Ba3ZrHf2O9 (space group P4/mmm), +1% biaxial strain in the (001) plane, other dimensions held by DFT-PBEsol → softest optical mode frequency at q = 0 (negative if unstable) 62.46 1/cm, ⟨ε_∞⟩ 4.790, n_avg (long-wavelength limit, mean over directions) 2.189, birefringence (n_e − n_o) 0.001
AsClHg2 (space group R3m) by r2SCAN+rVV10 (remark: doubtful: it includes the strain energy of another functional's geometry) → heat of formation -0.2 eV/atom